Simulation summary

When CsRbLiSb (space group P21/m, No. 11) is calculated with vdW-DF-C09 (remark: doubtful: it includes the strain energy of another functional's geometry), the ΔH_mix relative to Cs2LiSb (Cmcm) and Rb2LiSb (Cmcm) is -1.502 meV/atom.

When Cs3RbLi2Sb2 (space group Pm, No. 6) is calculated with PBE0 (remark: doubtful: it includes the strain energy of another functional's geometry), the ΔH_mix relative to Cs2LiSb (Cmcm) and Rb2LiSb (Cmcm) is 2.1 meV/atom.

We ran DFT-LDA on CsRb3Li2Sb2 (space group Pm, No. 6) (remark: doubtful: it includes the strain energy of another functional's geometry) and found that its ΔH_mix relative to Cs2LiSb (Cmcm) and Rb2LiSb (Cmcm) is 2.982 meV/atom.